First-principles data

At the rev-vdW-DF2 level, GeBiSbTe4 (R3m) (+1.5% shear strain between [1-100] and [11-20]) shows a mean distance to the nearest neighbour of 3.003 Å, a shortest distance from Sb to its first shell of neighbours of 3.026 Å and a longest distance from Sb to its first shell of neighbours of 3.169 Å. According to PBEsol, BaPd2P2 (P4/mmm) (on the lattice of BaPd2As2) has a mean distance to the nearest neighbour of 2.616 Å and a mean distance from the P site to its 6 nearest neighbours of 2.575 Å. According to PBE, KLaTi2O6 (Amm2) (+2.4% shear strain between [001] and [100]) has a mean distance to the nearest neighbour of 2.053 Å, a shortest distance from Ti to its first shell of neighbours of 1.875 Å and a longest distance from Ti to its first shell of neighbours of 2.095 Å. At the PBE level, hexagonal CrN (P-6m2) (+3.38% shear strain between [1-100] and [11-20]) shows a mean distance to the nearest neighbour of 2.005 Å, a shortest distance from N to its first shell of neighbours of 2.005 Å and a longest distance from N to its first shell of neighbours of 2.036 Å. At the r²SCAN level, TiNb2TaO8 (Pm) (+1.6% biaxial strain in the (010) plane, other dimensions held) shows a mean distance to the nearest neighbour of 1.977 Å, a shortest distance from Ta to its first shell of neighbours of 1.988 Å and a longest distance from Ta to its first shell of neighbours of 2.047 Å. At the r²SCAN level, monoclinic SnWO5 (Cm) (+1.5% biaxial strain in the (001) plane, other dimensions held) shows a mean distance to the nearest neighbour of 1.908 Å, a shortest distance from Sn to its first shell of neighbours of 1.919 Å and a longest distance from Sn to its first shell of neighbours of 2.150 Å. At the PBE level, cubic FeAg3 (Pm-3m) (on the lattice of AlAg3) shows a mean distance to the nearest neighbour of 2.894 Å and a mean distance from the Fe site to its 12 nearest neighbours of 2.894 Å. At the PBEsol level, yuanjiangite (AuSn) (+3% shear strain between [0001] and [11-20]) shows a mean distance to the nearest neighbour of 2.800 Å, a shortest distance from Au to its first shell of neighbours of 2.771 Å and a longest distance from Au to its first shell of neighbours of 2.893 Å. At the PBE level, SiO2 (Cc) (+3% uniaxial strain along [010], other dimensions held) shows a mean distance to the nearest neighbour of 1.622 Å, a shortest distance from O to its first shell of neighbours of 1.619 Å and a longest distance from O to its first shell of neighbours of 1.630 Å. According to PBE, B4SbP3 (P-43m) (+3% biaxial strain in the (110) plane, other dimensions held) has a mean distance to the nearest neighbour of 2.056 Å, a shortest distance from B to its first shell of neighbours of 2.032 Å and a longest distance from B to its first shell of neighbours of 2.230 Å. At the PBE level, tetragonal Sc2AlN3 (I4/mmm) (+2.4% biaxial strain in the (110) plane, other dimensions held) shows a mean distance to the nearest neighbour of 2.139 Å, a shortest distance from Al to its first shell of neighbours of 2.122 Å and a longest distance from Al to its first shell of neighbours of 2.263 Å. According to PBEsol, monoclinic ordered Ge0.5Si0.5O2 (P2_1/c) (+1% uniaxial strain along [010], other dimensions held) has a mean distance to the nearest neighbour of 1.789 Å, a shortest distance from Ge to its first shell of neighbours of 1.865 Å and a longest distance from Ge to its first shell of neighbours of 1.907 Å. At the PBEsol level, Hg4TeSe3 (P-43m) (+3% biaxial strain in the (001) plane, other dimensions held) shows a mean distance to the nearest neighbour of 2.743 Å, a shortest distance from Se to its first shell of neighbours of 2.730 Å and a longest distance from Se to its first shell of neighbours of 2.732 Å. According to PBE, fluorite MgF2 (Fm-3m) (-3% uniaxial strain along [110], other dimensions held) has a mean distance to the nearest neighbour of 2.117 Å, a shortest distance from F to its first shell of neighbours of 2.117 Å and a longest distance from F to its first shell of neighbours of 2.157 Å. At the PBEsol level, monoclinic Pt4B3 (C2/c) (on the lattice of Ni4B3) shows a mean distance to the nearest neighbour of 1.932 Å and a mean distance from the Pt site to its 5 nearest neighbours of 2.097 Å. At the PBEsol level, trigonal CoCuAl (P3m1) (on the lattice of CoAgAl) shows a mean distance to the nearest neighbour of 2.567 Å and a mean distance from the Cu site to its 12 nearest neighbours of 2.727 Å. According to PBE, tetragonal TiO2 (P4_2/mnm) (on the lattice of SnO2) has a mean distance to the nearest neighbour of 2.070 Å and a mean distance from the Ti site to its 6 nearest neighbours of 2.088 Å. At the PBE+D3(BJ) level, trigonal WNbS3Se (P3m1) (on the lattice of WVS3Se) shows a mean distance to the nearest neighbour of 2.440 Å and a mean distance from the Nb site to its 6 nearest neighbours of 2.494 Å. At the PBE level, tetragonal BaCaTi2O6 (P4mm) (+2% biaxial strain in the (001) plane, other dimensions held) shows a mean distance to the nearest neighbour of 2.034 Å, a shortest distance from Ca to its first shell of neighbours of 2.375 Å and a longest distance from Ca to its first shell of neighbours of 2.375 Å. According to LDA, RbZnF3 (Pm-3m) (on the lattice of RbNiF3) has a mean distance to the nearest neighbour of 2.141 Å and a mean distance from the Zn site to its 6 nearest neighbours of 1.978 Å. According to PBEsol, cubic ordered HgSe0.75S0.25 (P-43m) (+2.4% biaxial strain in the (001) plane, other dimensions held) has a mean distance to the nearest neighbour of 2.643 Å, a shortest distance from S to its first shell of neighbours of 2.611 Å and a longest distance from S to its first shell of neighbours of 2.611 Å. According to r2SCAN+rVV10, monoclinic PdN6H12O4 (C2/m) (on the lattice of NiN6H12O4) (remark: doubtful: the cells may be in different spin or electronic states, so their differences needn't come from the stated change) has a mean distance to the nearest neighbour of 1.122 Å and a mean distance from the Pd site to its 6 nearest neighbours of 2.192 Å. At the LDA level, InGaMgO4 (R3m) (+3.6% shear strain between [1-100] and [0001]) shows a mean distance to the nearest neighbour of 1.961 Å, a shortest distance from Mg to its first shell of neighbours of 1.953 Å and a longest distance from Mg to its first shell of neighbours of 1.973 Å. According to PBE, rhombohedral Cd3Ga (R-3m) (remark: doubtful) has a mean distance to the nearest neighbour of 2.956 Å, a lattice constant a of 3.319 Å and a lattice constant c of 27.49 Å.